SevenNet-l3i5 (machine-learned potential) run on GaAl3As4 (P2/m), +1% (100) biaxial strain finished: cell volume per atom = 19.1 A^3/atom
PBE run on ZrTiSi4 (Amm2), +0.5% axial strain in the [010] direction finished: distance from titanium to the furthest atom in its first coordination sphere = 2.803 angstrom, avg. transverse strain εT = -0.142 %
PBEsol run on Cu2CdSnO4 (P-3m1), (0001) plane strained biaxially by +1.5%, remaining dimensions unchanged finished: magnetic moment = 0.08 Bohr magnetons per atom
PBE+U run on HfZrTi2O8 (Pmmm) finished: theoretical minimum direct band gap = 2.389 eV